Calculated properties

compound	symmetry	case	theory	result
TiRuFeGe	F-43m	under uniaxial strain of -1.5% in the [001] direction	revTPSS	average volume per atom 13 Å3/atom
La2IrTe	R-3m	-	BEEF-vdW	bulk elastic modulus 60 GPa